Calculated properties

Crystal  Case  Theory  Effective coordination number of Gd  Mean bond length of Gd [Å]  Effective coordination number of Hf  Mean bond length of Hf [Å]  Effective coordination number of O  Mean bond length of O [Å]
gadolinium-doped o-HfO₂ (Pbcn), dopant content 6.25% of cation sites, compensating oxygen-vacancy content 1.56% of oxygen sites  clamped to the polar phase's (001) plane at -3% biaxial strain, in its own lowest orientation, one quasi-random Hf30Gd2O63 cell  r2SCAN+rVV10  5.6  2.260  5.7  2.064  2.8  2.071